crystal & system & theory & remark & ¹⁷O quadrupolar coupling constant C_Q [MHz] \\
\hline
am-InGaZnO$_{4}$ & O atom (bonded to 1 In, 1 Ga and 1 Zn; 3.23 Å from the defect) at interstitial H (charge +1; as a hydroxyl; nearest metals Ga at 2.5 Å, Zn at 2.5 Å, Zn at 2.7 Å, Ga at 2.8 Å and Ga at 3.0 Å) & LAK on r²SCAN geometries & such values missed their lab check; a learned potential made the glass; includes a lasting rearrangement of the glass & -3.06 \\